Computed values

formula, symmetry, case, method, remark, result
α-aluminium oxide, -, "silver on the aluminum site, lowest-energy configuration for each charge state", DD-r²SCAN, the supercell may bias an open shell's anisotropy; not checked against measurements, "dE_f/dε for biaxial strain in the (001) plane, tension positive, q = 0 -251 meV/%; strain coefficient of the formation energy for uniaxial stress along [100], tension positive, charge state q = 0 -89 meV/%"
hafnium dioxide, Pca21, "tungsten on the hafnium site, lowest-energy configuration for each charge state", HSE06, the supercell may bias an open shell's anisotropy; not checked against measurements, "sensitivity of the defect formation energy to biaxial tensile strain in the (001) plane, charge state +1, electron chemical potential at the VBM 84 meV/%; strain derivative of the defect formation energy under uniaxial tension along [100], charge state +1, Fermi level at the VBM 4 meV/%"
β-trisilicon tetranitride, P63/m, "complex of phosphorus on the silicon site and the oxygen interstitial, lowest-energy configuration for each charge state", HSE06, the supercell may bias an open shell's anisotropy; not checked against measurements, "dE_f/dε for biaxial strain in the (001) plane, tension positive, q = 0 -225 meV/%; dE_f/dε for uniaxial stress ∥ [100] (ε > 0 in tension, q = 0, min. over orientations) -90 meV/%; strain derivative of the defect formation energy for uniaxial stress along [100] (tensile strain positive), charge state 0, maximum over defect orientations -43 meV/%"
monoclinic gallia, -, "cobalt on the gallium site, lowest-energy configuration for each charge state", HSE06, the supercell may bias an open shell's anisotropy; not checked against measurements, "sensitivity of the defect formation energy to biaxial tensile strain in the (001) plane, charge state -1, electron chemical potential at the VBM -70 meV/%; strain derivative of the defect formation energy under uniaxial tension along [100], charge state -1, Fermi level at the VBM -14 meV/%"